1. Bi2Te3, sheet: PBE mean in-plane Young's modulus of the sheet 55.25 N/m
2. MgH2O2, sheet: PBEsol mean in-plane Young's modulus of the sheet 66.15 N/m
3. GeSb<sub>2</sub>Te<sub>4</sub>, two-dimensional crystal: PBEsol mean in-plane Young's modulus of the sheet 87.90 N/m
4. HfS2, sheet: PBE mean in-plane Young's modulus of the sheet 77.44 N/m